Calculated properties

| Crystal | Symmetry | Case | Method | Remark | Electron affinity (EA) [eV] |
|---|---|---|---|---|---|
| AlScO3 | P21/m | (0 1 0) surface plane, 8.1 Å film | r2SCAN+rVV10 | - | 1.6 |
| Sb6Se2Te7 | Cm | ultrathin sheet, 1 layer | HSEsol | doubtful | 4.2 |
| NaCaCoH6 | F-43m | (110) surface, 4.9 Å film | TASK | - | 1.4 |
| Al2In3P3Sb2 | Cm | (0 1 0) surface plane, 6.3 Å film | HSE06 | - | 4.6 |
| Ag2TeS2Se | Cmc21 | (0 1 0) surface plane, 4.2 Å film | MS1 | - | 3.8 |
| ZnAlPS | - | (11-20) film, about 13 Å thick (on the ordered crystal's own axes) | TASK | - | 3.5 |
| SnMgNa2Se4 | I-4 | (1 0 0) surface plane, 6.9 Å film | HISS | - | 3.6 |
| ZnPo | F-43m | (110) surface, 15.5 Å film | r2SCAN | - | 4.0 |
| MgIn2Se4 | I-42m | (101) surface, 5.2 Å film | HSE12 | - | 4.5 |
| ZrSe2I2 | - | Hf substituting for Zr in a sheet, 25% Hf | PBEsol | - | 4.4 |
| InGaSTe | - | sheet | LDA | doubtful | 5.3 |
| AlBAs2 | R3m | (11-20) surface plane, 3.7 Å film | PBEsol | - | 4.4 |